| compound | space group | case | theory | remark | result |
|---|---|---|---|---|---|
| In2ZnSe4 | Aem2, No. 39 | - | DFT-r2SCAN | doubtful | hole mass (harmonic mean over directions) 0.310 m_e |
| Al6Co2RhRu3 | Cm, No. 8 | -3.6% equibiaxial strain in (001) | DFT-PBE | - | volume 12.3 Å³ per atom |
| Nb3TaN4 | Pmm2, No. 25 | +3% equibiaxial strain in (001) | DFT-PBE | - | theoretical band gap 0.00 eV |
| B2S2Te | I4_1md, No. 109 | -2.4% strain applied along the [110] axis | DFT-PBE | - | volume 16.9 Å³ per atom |
| GeSiO4 | C222_1, No. 20 | cell parameters taken from SnSiO4 | DFT-PBE | - | mean electronic relative permittivity 2.366; long-wavelength refractive index (mean over directions) 1.538 |
| SnZrS4 | P-3m1 | - | PBE+D3(BJ) | - | volume 22.1 Å³ per atom |
| SiSn | P3m1, No. 156 | - | B3LYP | - | theoretical smallest direct gap 1.740 eV |
| InScN2 | R-3m, No. 166 | +0.8% equibiaxial strain in (0001) | DFT-PBEsol | - | strain normal to the (0001) plane -0.451 % |
| AlScN2 | P3m1, No. 156 | +2.4% strain applied along the [11-20] axis | DFT-PBE | - | volume 12.7 Å³ per atom |
| SnNbZr2Te8 | P2/m, No. 10 | - | DFT-r2SCAN | doubtful: it includes the strain energy of another functional's geometry | formation energy -0.66 eV per atom |
| PbSi2C3 | P3m1 | - | DFT-PBE | - | density 6.368 g/cm³; mean distance to the nearest neighbour 1.939 Å; lattice constant a 3.309 Å; lattice constant c 8.234 Å; mean distance from the Pb site to its 4 nearest neighbours 2.199 Å |
| Bi2As4Se6Te3 | - | nanosheet | DFT-PBE | - | formation energy -0.11 eV per atom |
| Au2MgSiS4 | Pmn2_1, No. 31 | - | PET-OMat-S (machine-learned potential) | - | lowest optical phonon at the zone centre (negative if imaginary) 29.62 cm⁻¹ |
| gray antimony (Sb) | - | - | DFT-PBEsol | doubtful: the k-mesh, or the interpolation on it, may be too coarse | density of states within about 0.2 eV of the Fermi level 0.071 states/eV per atom |
| PbGeSi2O8 | C2, No. 5 | - | r²SCAN+rVV10 | - | theoretical smallest direct gap 2.442 eV |
| GaAl5N3P3 | P3m1 | - | DFT-PBEsol | - | lowest optical phonon at the zone centre (negative if imaginary) 59.30 cm⁻¹ |